Computed values

According to DFT (PBEsol), a rutile (001) TiO$_{2}$/GeO$_{2}$ SL (3/1 cation-layer stacking, stress-free) (remark: not checked against measurements) has an energy relative to 0.75 rutile TiO2 + 0.25 rutile GeO2 of 57.9 meV per formula unit.